We ran r2SCAN on V2O5 in P-1 and found that its mean net atomic charge of V from Bader analysis is 2.30 e and its mean net atomic charge of O from Bader analysis is -0.92 e. When C15H18O5 in No. 4 is calculated with r²SCAN+rVV10, the volume is 8.6 Å^3/atom. When Li2TlAlO4 in I-42m is calculated with r2SCAN, the valence-band separation E_v1 − E_v2 is 0.15 eV. We ran r2SCAN on Co2 In3 La3 in No. 12 and found that its elastic stiffness constant C11 is 99.5 GPa, its elastic stiffness constant C12 is 53.9 GPa, its elastic stiffness constant C13 is 19.6 GPa, its elastic stiffness constant C22 is 120 GPa, its elastic stiffness constant C23 is 45.5 GPa and its elastic stiffness constant C33 is 129 GPa.